DFT results

Ba4AgZn (P4/mmm) was studied in r²SCAN+rVV10, where its imaginary part of the interband dielectric function at 0.5 eV equals 30, its imaginary part of the interband dielectric function at 0.75 eV equals 27, its imaginary part of the interband dielectric function at 1 eV equals 26, its imaginary part of the interband dielectric function at 1.25 eV equals 23, its imaginary part of the interband dielectric function at 1.5 eV equals 16 and its imaginary part of the interband dielectric function at 2 eV equals 8.2. Within r2SCAN, Y2NiB10 (Pbam) is found to have an atomic volume of 9.8 Å3/atom.